DFT results

optB88-vdW//r2SCAN+rVV10 predicts that the reaction [C6H4N3]* + Mo(CO)6 → [C6H4N3]Mo(CO)5* + CO at a full inhibitor layer of benzotriazole (bound by benzotriazole + OH* → C6H4N3* + H2O; 2.1 per nm²) on amorphous SiO2 with 4.1 OH/nm² (1.45 nm² supercell) (remark: not checked against measurements; an unconfirmed saddle; one patch of a glass that a learned potential made; the slab has a lower form) has a transition-state energy (relative to the separated reactants) of 0.63 eV and an activation barrier (from the adsorbed state) of 1.56 eV.
LAK + a Boltzmann-Landauer line model gives a polycrystalline L12 Al3Sc interconnect line with a 1 nm nonconducting liner (trench twice as deep as wide, 295 K, diffuse walls, grain length three times the conductor's width) (remark: not checked against measurements; some of the line model's inputs missed their lab checks; the grain boundaries' resistance may depend on the cell) a resistance per length (12 nm wide trench) of 942 Ω/μm.
rev-vdW-DF2 predicts that the step in which adsorbed RhF6 and adsorbed B react to give adsorbed RhF5 and adsorbed BF on Rh(111) has a Rh-F distance in the transition state (breaking bond) of 1.89 Å, a F-B distance in the transition state (forming bond) of 2.81 Å, a magnitude of the transition state's imaginary frequency (rigid slab) of 39 cm-1, a net Bader charge on the adsorbate in the transition state of -0.96 e and a zero-point correction to the forward barrier of -0.01 eV.
LAK + Landauer transport predicts that the asymmetric 50.1° grain boundary (2 -3 0)/(-2 8 -7) (Σ39) in CsCl-type RhAl (remark: the same calculation in r2SCAN missed its lab check on pure metals' clean boundaries) has a specific resistance of 4.56 fΩ m², a mean electron reflection probability (incident from the (2 -3 0) grain) of 65.4 %, a mean electron reflection probability (incident from the (-2 8 -7) grain) of 64.7 % and a Landauer conductance per area of 0.1424 ×10¹⁵ S/m².
r2SCAN meta-GGA predicts that decohesion between adjacent (11-20) planes in hexagonal Be (beryllium) [P63/mmc] (cleaved between atomic layers spaced 1.13 Å apart) has a traction (at a rigid opening of 0.15 Å) of 19.2 GPa, a traction (at a rigid opening of 0.3 Å) of 29.9 GPa, a traction (at a rigid opening of 0.45 Å) of 34.6 GPa, a traction (at a rigid opening of 0.54 Å) of 35.3 GPa, a traction (at a rigid opening of 0.6 Å) of 35.0 GPa and a traction (at a rigid opening of 0.8 Å) of 31.6 GPa.
ωB97M-V//ωB97X-D3(BJ) gives electron-impact ion-pair formation from gas-phase Si(O)H giving SiO⁺ and H⁻ (remark: not checked against measurements) a thermochemical threshold energy at 0 K of 11.55 eV.
r2SCAN meta-GGA predicts that an In atom (bonded to 5 O; 3.84 Å from the defect) at interstitial H (charge +1; as a hydroxyl; nearest metals In at 2.4 Å, In at 2.8 Å, Zn at 2.8 Å, In at 2.8 Å and In at 2.9 Å) in amorphous In-Ga-Zn oxide (In:Ga:Zn = 3:1:1) (remark: such values missed their lab check, which had only other elements; a learned potential made the glass) has a quadrupole coupling C_Q of ¹¹⁵In of 168 MHz and a field-gradient asymmetry η of 0.32.
HSE06 on r2SCAN geometries predicts that an O atom (bonded to 1 In, 1 Ga and 1 Zn; 2.66 Å from the defect) at an O vacancy (charge 0; the missing O was bonded to 2 Ga and 1 Zn; nearest metals Ga at 1.5 Å, Ga at 1.8 Å, Ga at 3.2 Å, Zn at 3.3 Å and Zn at 3.4 Å) in amorphous In-Ga-Zn oxide (In:Ga:Zn = 1:1:2) (remark: such values missed their lab check; a learned potential made the glass; includes a lasting rearrangement of the glass) has a quadrupole coupling C_Q of ¹⁷O of -5.18 MHz.